Compound; Case; Theory; Remark; Result
an isolated pair of neutral O and Ca atoms; lowest electronic state found, relative to the separate atoms; scalar-relativistic r2SCAN; not checked against measurements; "pair interaction energy at an interatomic distance of 1.4 Å -1.285 eV; pair interaction energy at an interatomic distance of 1.5 Å -3.208 eV"
amorphous mixed oxide of indium, gallium and zinc in the atomic proportions 4:1:1; "O atom (bonded to 2 In and 1 Ga; 3.51 Å from the defect) at interstitial H (charge -1; as a hydroxyl; nearest metals In at 2.4 Å, Zn at 2.5 Å, In at 2.5 Å, In at 2.8 Å and In at 2.9 Å)"; HSE06 on r2SCAN geometries; "such values missed their lab check; a learned potential made the glass; metals trap two of the electrons, and in HSE06 such forms are almost never as stable as charge +1; includes a lasting rearrangement of the glass"; oxygen-17 quadrupolar coupling C_Q 5.92 MHz